formula	symmetry	system	theory	remark	result
unsupported 6-cation-layer HfO₂ (110) slab cleaved from the tetragonal P42/nmc phase	-	top and bottom surfaces each with 2 HF added per 26 Å², Miller indices of the 3.6 × 3.6 × 5.2 Å cell	one-shot HSE06 on r2SCAN+rVV10 orbitals and geometries	not checked against measurements; it may have no barrier to the lower form; only metastable	surface energy (mean of both faces, relative to the crystal and free HF at 0 K) -0.96 J/m²; energy relative to the bulk monoclinic (P21/c) phase and free HF at 0 K -103.6 meV per cation
vacuum-separated Hf₀.₅Zr₀.₅O₂ (001) slab containing 6 cation planes and constructed from the non-centrosymmetric orthorhombic structure (space group Pca2_1)	-	polar axis c, Hf and Zr in alternate planes, at -3% biaxial strain, with 1 × (OH⁻ added on the positive face and H⁺ added on the negative face) per 25 Å² cell	one-shot HSE06 on r2SCAN+rVV10 orbitals and geometries	not checked against measurements	surface energy (mean of both faces, relative to the equally strained crystal and free H2O at 0 K) 1.22 J/m²; energy relative to the bulk monoclinic (P21/c) phase without strain and free H2O at 0 K 476.4 meV per cation; energy of the equally strained crystal that it was cut from relative to the bulk monoclinic (P21/c) phase without strain 160.8 meV per cation
m-ZrO₂ (001) slab in vacuum (P21/c, 7 cation layers)	-	clean slab	one-shot HSE06 on r2SCAN+rVV10 orbitals and geometries	not checked against measurements	surface energy (mean of both faces) 1.48 J/m²; energy relative to the bulk monoclinic (P21/c) phase 354.1 meV per cation
freestanding (101̄0)-oriented film of wurtzite ZnO (P63mc, 6 cation layers thick)	-	2×1 cell, with 1 × (3 O replaced by 2 N) on each face per 34 Å² cell	PBEsol on r2SCAN+rVV10 geometries	not checked against measurements	surface energy (mean of both faces, relative to the crystal and free NH3 and H2O at 0 K) 2.75 J/m²; energy relative to the bulk wurtzite (P63mc) phase and free NH3 and H2O at 0 K 479.6 meV per cation; energy change from the bare film (per 3 O replaced by 2 N, taking up NH3 and giving off H2O, negative if favorable) 3.659 eV; magnitude of the difference between its faces' vacuum levels 0.01 eV
(201) RhSi surface	No. 62	outer planes as cut: Si/Rh/RhSi/RhSi at depths of 0.0/0.3/0.6/1.6 Å, axes: 5.6 × 3.1 × 6.4 Å	r2SCAN+rVV10//rev-vdW-DF2	not checked against measurements	surface energy 2.83 J/m²